First-principles data

According to GGA-PBEsol, a neutral O interstitial in Pd2AuSn in P4/mmm (32-atom cell) has a density of states within about 0.4 eV of the Fermi level of 0.405 states/eV per atom.

According to OFR2, the Ga(Co) defect in TaCo2Al in Fm-3m, #225 (1 out of 16) has a density of states within about 0.4 eV of the Fermi level of 0.270 states/eV per atom, a spin polarisation near the Fermi level of 35.17 %, a net spin moment of the cell of 16 μB and a largest spin moment on one atom of 1.144 μB.

According to r²SCAN, the neutral V(O) defect (4-fold site) in RuAgO3 in Pmmm, #47 (30-site supercell) has a density of states within about 0.4 eV of the Fermi level of 0.490 states/eV per atom.

According to DFT-LDA, Pb substituting for Ag (next to 10 Ag and 2 Sn) in Ag8Sn in I4/mmm (1 in 24) has a density of states within about 0.4 eV of the Fermi level of 0.276 states/eV per atom.

At the LAK level, MgLaAg in P-62m, #189 shows a density of states within about 0.4 eV of the Fermi level of 0.902 states/eV per atom.

According to r²SCAN, the Ba(Hf) defect (15-fold site) in Hf5Si3 in P-31m, #162 (1 out of 30) has a density of states within about 0.4 eV of the Fermi level of 0.484 states/eV per atom.

At the GGA-PBEsol level, P substituting for Se in Y4CSeS2 in P2/m (16.7% P) shows a density of states within about 0.4 eV of the Fermi level of 0.273 states/eV per atom.

According to r²SCAN+SOC, Mg4Rh2AuCu in R-3m, #166 has a density of states within about 0.4 eV of the Fermi level of 0.361 states/eV per atom.

According to HSEsol, LaPd3RhHg in R3m, #160 has a density of states within about 0.4 eV of the Fermi level of 0.373 states/eV per atom.

According to r²SCAN, the Ni(Al) defect in PdAl in P213, #198 (1 out of 16) has a density of states within about 0.4 eV of the Fermi level of 0.375 states/eV per atom.

At the GGA-PBEsol level, a neutral H interstitial in Zr4N3 in C2/m (42-atom cell) shows a density of states within about 0.4 eV of the Fermi level of 0.363 states/eV per atom.

According to AM05, Sb substituting for V (12-fold site) in V5S4 in I4/m (1 in 15) has a density of states within about 0.4 eV of the Fermi level of 0.789 states/eV per atom.

According to r²SCAN, Ti substituting for W in WRh3 in P63/mmc (1 in 6) has a density of states within about 0.4 eV of the Fermi level of 0.650 states/eV per atom.

At the HISS level, the neutral V(Sr) defect in Sr2Cu4AsSb3 in P-4m2, #115 (30-site supercell) shows a density of states within about 0.4 eV of the Fermi level of 0.280 states/eV per atom.

According to GFN1-xTB (tight binding), TiMo3S7Se in Pm, #6 has a density of states within about 0.4 eV of the Fermi level of 0.457 states/eV per atom.

At the OFR2 level, the neutral Vac(N) defect in TaVN in P3m1, #156 (27-site supercell) shows a density of states within about 0.4 eV of the Fermi level of 0.624 states/eV per atom.

According to r²SCAN, Al substituting for Ge in BaAu3Ge in C2/m (1 in 6) has a density of states within about 0.4 eV of the Fermi level of 0.349 states/eV per atom.

At the r²SCAN level, the neutral O(i) defect in YNi3Zn2 in Cmmm, #65 (36-site supercell) shows a density of states within about 0.4 eV of the Fermi level of 0.588 states/eV per atom.

According to HSE, Mn3CrAl4B4 in Cm, #8 has a density of states within about 0.4 eV of the Fermi level of 0.209 states/eV per atom and an energy of mixing from MnAlB and CrAlB in the Cmmm structure of -3.397 meV/atom.

According to r²SCAN+SOC, the Cd(Si) defect in β1-trinickel silicide (1 out of 8) has a density of states within about 0.4 eV of the Fermi level of 0.750 states/eV per atom.

At the HSE level, PtAuGa2 in Pmc21, #26 shows a density of states within about 0.4 eV of the Fermi level of 0.227 states/eV per atom.

According to r²SCAN+D3(BJ)-ATM+SOC, Ge substituting for Al in Zr6InAl in Pm-3 (1 in 4) has a density of states within about 0.4 eV of the Fermi level of 1.066 states/eV per atom.

According to r²SCAN, Mg3LaAl8 in P3, #143 has a density of states within about 0.4 eV of the Fermi level of 0.393 states/eV per atom.

According to r²SCAN+rVV10, the (001) surface of NbMn4P2 in P42/mnm (7.2 Å film) has a density of states within about 0.4 eV of the Fermi level of 1.028 states/eV per atom.

According to r²SCAN-L, ScPd5As in P4/mmm has a density of states within about 0.4 eV of the Fermi level of 0.260 states/eV per atom.

According to HSE, the Cd(Zn) defect in La13Zn2 in P-1, #2 (1 out of 4) has a density of states within about 0.4 eV of the Fermi level of 1.067 states/eV per atom.

According to HSE, the neutral V(Ir) defect (site 2 of 3) in Ti6WIr5 in Cmmm, #65 (36-site supercell) has a density of states within about 0.4 eV of the Fermi level of 0.445 states/eV per atom.

At the BEEF-vdW level, PdNi2Sn4 in R-3m shows a density of states within about 0.4 eV of the Fermi level of 0.382 states/eV per atom.

According to HSE, FeCo4 in P-6m2 has a density of states within about 0.4 eV of the Fermi level of 0.473 states/eV per atom, a spin polarisation near the Fermi level of -53.74 % and a largest spin moment on one atom of 3.104 μB.

According to HSE, Sc5GeSe2S3 in C2/m has a density of states within about 0.4 eV of the Fermi level of 0.188 states/eV per atom and an energy of mixing from Sc5GeSe5 and Sc5GeS5 in the C2/m structure of 12.51 meV/atom.

According to HSE, WTi2VC4 in R-3m, #166 has a density of states within about 0.4 eV of the Fermi level of 0.286 states/eV per atom.

According to AM05, the Mn(Ru) defect in B2 TiRu in Pm-3m, #221 (1 out of 16) (remark: doubtful: the average over energy may be far from the value at the Fermi level itself, and can even change the other way) has a density of states within about 0.4 eV of the Fermi level of 0.292 states/eV per atom.